Calculated properties

1. single gas-phase pair of neutral Si and Ta atoms, lowest electronic state found, head-on collision, by centre-of-mass energy: scalar-relativistic ωB97M-V (remark: not checked against measurements) distance of closest approach (at 300 eV) 0.793 Å, distance of closest approach (at 1000 eV) 0.560 Å, distance of closest approach (at 3000 eV) 0.3914 Å
2. an isolated pair of neutral P and Xe atoms, lowest electronic state found, head-on collision, by centre-of-mass energy: scalar-relativistic PBE0 (remark: not checked against measurements) distance of closest approach (at 1 eV) 2.661 Å, distance of closest approach (at 3 eV) 2.075 Å, distance of closest approach (at 10 eV) 1.737 Å, distance of closest approach (at 30 eV) 1.453 Å, distance of closest approach (at 100 eV) 1.126 Å, distance of closest approach (at 300 eV) 0.830 Å
3. free pair of neutral calcium atoms, lowest electronic state found, head-on collision, by centre-of-mass energy: scalar-relativistic PBE0 (remark: not checked against measurements) distance of closest approach (at 1 eV) 2.792 Å, distance of closest approach (at 3 eV) 2.164 Å, distance of closest approach (at 10 eV) 1.671 Å, distance of closest approach (at 30 eV) 1.326 Å, distance of closest approach (at 100 eV) 0.975 Å, distance of closest approach (at 300 eV) 0.724 Å
4. single gas-phase pair of neutral Zr and Nb atoms, lowest electronic state found, head-on collision, by centre-of-mass energy: scalar-relativistic ωB97M-V (remark: not checked against measurements) distance of closest approach (at 1000 eV) 0.656 Å, distance of closest approach (at 3000 eV) 0.4681 Å
5. single gas-phase pair of neutral Mg and P atoms, lowest electronic state found, head-on collision, by centre-of-mass energy: scalar-relativistic CCSD(T) (remark: not checked against measurements; less sure, as one determinant describes the pair poorly) distance of closest approach (at 1 eV) 1.927 Å
6. single gas-phase pair of neutral S and Ar atoms, lowest electronic state found, head-on collision, by centre-of-mass energy: scalar-relativistic ωB97M-V (remark: not checked against measurements) distance of closest approach (at 1 eV) 2.261 Å, distance of closest approach (at 3 eV) 1.752 Å, distance of closest approach (at 10 eV) 1.465 Å, distance of closest approach (at 30 eV) 1.221 Å, distance of closest approach (at 100 eV) 0.957 Å, distance of closest approach (at 300 eV) 0.685 Å
7. single gas-phase pair of neutral Ga and Kr atoms, lowest electronic state found, head-on collision, by centre-of-mass energy: scalar-relativistic MP2 (remark: not checked against measurements) distance of closest approach (at 1 eV) 2.370 Å, distance of closest approach (at 3 eV) 2.035 Å, distance of closest approach (at 10 eV) 1.677 Å, distance of closest approach (at 30 eV) 1.374 Å, distance of closest approach (at 100 eV) 1.062 Å, distance of closest approach (at 300 eV) 0.818 Å
8. single gas-phase pair of neutral Ti and Cu atoms, lowest electronic state found, head-on collision, by centre-of-mass energy: scalar-relativistic LDA (remark: not checked against measurements) distance of closest approach (at 1000 eV) 0.515 Å, distance of closest approach (at 3000 eV) 0.3535 Å
9. an isolated pair of neutral P and Mo atoms, lowest electronic state found, head-on collision, by centre-of-mass energy: scalar-relativistic LDA (remark: not checked against measurements) distance of closest approach (at 1000 eV) 0.528 Å, distance of closest approach (at 3000 eV) 0.3575 Å
10. single gas-phase pair of neutral F and Kr atoms, lowest electronic state found, head-on collision, by centre-of-mass energy: scalar-relativistic LDA (remark: not checked against measurements) distance of closest approach (at 1 eV) 1.669 Å, distance of closest approach (at 3 eV) 1.535 Å, distance of closest approach (at 10 eV) 1.313 Å, distance of closest approach (at 30 eV) 1.088 Å, distance of closest approach (at 100 eV) 0.857 Å, distance of closest approach (at 300 eV) 0.651 Å
11. single gas-phase pair of neutral Be and Si atoms, lowest electronic state found, head-on collision, by centre-of-mass energy: scalar-relativistic r2SCAN (remark: not checked against measurements) distance of closest approach (at 1000 eV) 0.2403 Å, distance of closest approach (at 3000 eV) 0.1273 Å
12. single gas-phase pair of neutral Ne and Si atoms, lowest electronic state found, head-on collision, by centre-of-mass energy: scalar-relativistic MP2 (remark: not checked against measurements) distance of closest approach (at 1000 eV) 0.3416 Å, distance of closest approach (at 3000 eV) 0.2087 Å
13. single gas-phase pair of neutral I and Ir atoms, lowest electronic state found, head-on collision, by centre-of-mass energy: scalar-relativistic LDA (remark: not checked against measurements) distance of closest approach (at 300 eV) 1.014 Å, distance of closest approach (at 1000 eV) 0.762 Å, distance of closest approach (at 3000 eV) 0.562 Å
14. an isolated pair of neutral Zn and As atoms, lowest electronic state found, head-on collision, by centre-of-mass energy: scalar-relativistic PBE0 (remark: not checked against measurements) distance of closest approach (at 1 eV) 1.924 Å, distance of closest approach (at 3 eV) 1.748 Å, distance of closest approach (at 10 eV) 1.511 Å, distance of closest approach (at 30 eV) 1.267 Å, distance of closest approach (at 100 eV) 1.006 Å, distance of closest approach (at 300 eV) 0.798 Å
15. an isolated pair of neutral Mg and Zr atoms, lowest electronic state found, head-on collision, by centre-of-mass energy: scalar-relativistic Hartree-Fock (remark: not checked against measurements) distance of closest approach (at 1 eV) 2.402 Å, distance of closest approach (at 3 eV) 2.067 Å, distance of closest approach (at 10 eV) 1.666 Å, distance of closest approach (at 30 eV) 1.327 Å, distance of closest approach (at 100 eV) 1.001 Å, distance of closest approach (at 300 eV) 0.720 Å
16. an isolated pair of neutral P and Te atoms, lowest electronic state found, head-on collision, by centre-of-mass energy: scalar-relativistic CCSD(T) (remark: not checked against measurements) distance of closest approach (at 1000 eV) 0.571 Å